DFT results

crystal  symmetry  method  remark  magnetic moment [μB/atom]
monoclinic HgCl2  C2/m, #12  r2SCAN+D4  -  0.00
LaHSe  P63/mmc  r²SCAN  -  0.00
monoclinic EuO2H  P21/m, #11  r²SCAN  the magnetic order is undecided  1.50
gamma-In2S3  P-3m1, #164  r2SCAN+rVV10  -  0.00